crystal; space group; functional; result
C11H20N2O; P21; r2SCAN+rVV10; "C–H nearest-neighbor distance 1.09 Å; C–O nearest-neighbor distance 1.23 Å; C–N nearest-neighbor distance 1.38 Å"
AuSr₂Ba₈; C2/m; DFT-r2SCAN; "Ba–Au nearest-neighbor distance 3.25 Å; NN Ba–Ba separation 4.36 Å; NN Sr–Sr separation 4.41 Å; Ba–Sr nearest-neighbor distance 4.44 Å"
La3Cu4Ga2; C2/m; DFT-r2SCAN; "Cu–Ga nearest-neighbor distance 2.47 Å; La–Cu nearest-neighbor distance 2.96 Å"
La4AgGa; P4/mcc; DFT-r2SCAN; "NN Ag–Ag separation 2.78 Å; NN Ga–Ga separation 2.78 Å; La–Ga nearest-neighbor distance 3.28 Å"
Al₂Rb₃H₉; P6₃/mmc; DFT-r2SCAN; "Al–H nearest-neighbor distance 1.68 Å; Rb–H nearest-neighbor distance 2.88 Å"
Fe₂LaC₂; Fddd; DFT-r2SCAN; "Fe–C nearest-neighbor distance 1.96 Å; La–C nearest-neighbor distance 2.81 Å"
C₄H₁₂Cl₂FeO₄; P2₁/c; r2SCAN+rVV10; "H–O nearest-neighbor distance 0.98 Å; H–C nearest-neighbor distance 1.09 Å; C–O nearest-neighbor distance 1.44 Å; Fe–O nearest-neighbor distance 2.07 Å; H–Cl nearest-neighbor distance 2.13 Å"
In₃Ag; Pm3̄m; DFT-r2SCAN; "Ag–In nearest-neighbor distance 2.88 Å; NN In–In separation 3.01 Å"